Computed values

At the r²SCAN level, LiSrBO3 (#14) (evaluated at temperature T = 600 K) shows a lattice thermal conductivity κL of an individual 100 nm crystallite along the a axis of 1.2 W/(m K), a lattice thermal conductivity κL of an individual 100 nm crystallite along the b axis of 1.7 W/(m K) and an intragranular κ_lat along the c axis (grain size 100 nm) of 1.4 W/(m K).
According to r²SCAN+rVV10, K2CaZrSe4 (potassium calcium zirconium selenide) (#10) (evaluated at temperature T = 300 K) has a lattice thermal conductivity κL of an individual 100 nm crystallite along the a axis of 2.2 W/(m K), a lattice thermal conductivity κL of an individual 100 nm crystallite along the b axis of 3.1 W/(m K) and an intragranular κ_lat along the c axis (grain size 100 nm) of 1.8 W/(m K).